Calculated properties

We ran DFT (r2SCAN) on the (B_{Ga}–Cd_{Ga}) defect complex in α-GaN (charge state -1) (remark: such values missed their lab check, which had only other elements) and found that its mean initial-state Ga 2p binding energy shift of 2 atoms at 2.7 Å from the defect centre, relative to the pristine crystal is -0.34 eV, its initial-state Ga 2p core-level binding energy shift relative to the pristine crystal for an atom 3.5 Å from the defect center is -0.23 eV, its mean initial-state Ga 2p binding energy shift of 2 atoms at 3.6 Å from the defect centre, relative to the pristine crystal is -0.49 eV, its mean initial-state Ga 2p binding energy shift of 3 atoms at 4.1 Å from the defect centre, relative to the pristine crystal is -0.20 eV, its initial-state Ga 2p core-level binding energy shift relative to the pristine crystal for an atom 4.3 Å from the defect center is -0.51 eV and its initial-state Ga 2p core-level binding energy shift relative to the pristine crystal for an atom 4.7 Å from the defect center is -0.23 eV. When the (Mg_{Ga}–Ga_{i}) defect complex in beta-Ga2O3 in C2/m, no. 12 (charge state 0, at the Ga site coordinated by 6 O at 1.94–2.08 Å) is calculated with DFT (r2SCAN) (remark: such values missed their lab check, which had only other elements), the initial-state Ga 2p core-level binding energy shift relative to the pristine crystal for an atom 1.3 Å from the defect center is 0.07 eV, the initial-state Ga 2p core-level binding energy shift relative to the pristine crystal for an atom 2.8 Å from the defect center is 0.01 eV, the initial-state Ga 2p ΔBE referenced to the defect-free host (1 atom, distance to defect center 3.1 Å, algebraic minimum over 2 nonequivalent sites at that distance) is 0.18 eV, the initial-state Ga 2p core-level binding energy shift relative to the pristine crystal, averaged over 2 atoms at 3.1 Å from the defect center (higher value of 2 inequivalent site types at that distance) is 0.25 eV, the initial-state Ga 2p core-level binding energy shift relative to the pristine crystal for an atom 3.2 Å from the defect center is 0.20 eV and the initial-state Ga 2p core-level binding energy shift relative to the pristine crystal for an atom 3.3 Å from the defect center is -0.12 eV.